Q: What does ωB97X-D3(BJ) give for the complex of Ta(CH3O)4(CH3) with Al(CH3O)(CH3)2 formed when Ta(CH3O)5 and Al(CH3)3 exchange ligands in the gas phase (singlet)?
A: The interatomic distance R(Ta-O) for the bond cleaved during the reaction is 2.16 Å, the Ta-O Mayer bond order (bond broken by the reaction) is 0.47, the interatomic distance R(Al-C) for the bond cleaved during the reaction is 4.66 Å, the Al-C Mayer bond order (bond broken by the reaction) is 0.00, the r(Ta–C) for the bond made in the reaction is 2.19 Å and the Mayer bond index of the Ta-C bond that the reaction creates is 1.07.

Task: estimate the B3LYP-D4/C-PCM result for the third transition state for Ta–O bond cleavage in TaO(OH)2-OTaO(OH)2 (Ta2O5 cluster model) by H3PO4 in water (no further explicit waters, etchant at 1 mol/L, a path on which the metal first binds the new group; at this point: Ta-O breaks).
Answer: interatomic distance r(Ta-O) for the bond to the departing group 2.989 Å and modulus of the imaginary frequency ω_i 87 cm-1

Q: What does ωB97X-D3(BJ) give for the complex between the products TaH4(CH3O) and CH3OH of the gas-phase TaH3(CH3O)2 + H2 protolysis (singlet)?
A: The interatomic distance R(Ta-O) for the bond cleaved during the reaction is 2.24 Å, the Ta-O Mayer bond order (bond broken by the reaction) is 0.36, the length of the H-H bond cleaved in the reaction is 2.21 Å, the Mayer bond order of the H-H bond cleaved in the reaction is 0.00, the r(Ta–H) for the bond made in the reaction is 1.82 Å and the Mayer bond index of the Ta-H bond that the reaction creates is 0.94.

Task: estimate the ωB97X-D3(BJ) result for the gas-phase reaction Ta(CH3O)3F2 + CH3OH → Ta(CH3O)4F + HF.
Answer: Ta-O bond length in the first product (bond formed by the reaction) 1.89 Å, Mayer bond order between the newly bonded Ta and O atoms in the first product 1.11, net atomic charge of Ta in the first product by Hirshfeld partitioning 0.88 e, length of the newly formed H–F bond in the second product 0.93 Å and Mayer bond order between the newly bonded H and F atoms in the second product 0.97